Simulation summary

- SiF2 + H3Si–NH2 insertion reaction: CCSD(T) at the basis limit binding energy Eb of the complex 49.07 kJ/mol, activation barrier for insertion 25.14 kJ/mol, reaction energy ΔE -158.20 kJ/mol
- the insertion of GaCl into H3Si-OH: CCSD(T) at the basis limit binding energy Eb of the complex 30.24 kJ/mol, activation barrier for insertion 129.20 kJ/mol, reaction energy ΔE 14.46 kJ/mol
- SiH2 + H3Si–OH insertion reaction: CCSD(T) at the basis limit binding energy Eb of the complex 58.63 kJ/mol, activation barrier for insertion -28.52 kJ/mol, reaction energy ΔE -215.49 kJ/mol
- the insertion of Al(SiH3) into H3Si-Br: CCSD(T) at the basis limit binding energy Eb of the complex 18.80 kJ/mol, activation barrier for insertion 14.46 kJ/mol, reaction energy ΔE -202.44 kJ/mol
- AlH + H3Si–SH insertion reaction: MP2 (Psi4, basis: jun-cc-pV(Q+d)Z) binding energy Eb of the complex 34.19 kJ/mol
- Al(CH3) + H3Si–SH insertion reaction: CCSD(T) at the basis limit binding energy Eb of the complex 14.08 kJ/mol, activation barrier for insertion 44.45 kJ/mol, reaction energy ΔE -178.32 kJ/mol
- AlCl + H3Ge–OH insertion reaction: CCSD(T) at the basis limit binding energy Eb of the complex 53.04 kJ/mol, activation barrier for insertion -3.25 kJ/mol, reaction energy ΔE -212.52 kJ/mol
- AlH + H3Si–OH insertion reaction: CCSD(T) at the basis limit binding energy Eb of the complex 41.40 kJ/mol, activation barrier for insertion 8.72 kJ/mol, reaction energy ΔE -169.24 kJ/mol
- InH + H3Si–OH insertion reaction: CCSD(T) at the basis limit binding energy Eb of the complex 19.91 kJ/mol, activation barrier for insertion 101.60 kJ/mol, reaction energy ΔE 20.91 kJ/mol